Computed values

1. C1 V2 Zr1 [Cmcm, no. 63]: PET-OMat-S (machine-learned potential) lowest optical phonon at the zone centre (negative if imaginary) 149.1 cm⁻¹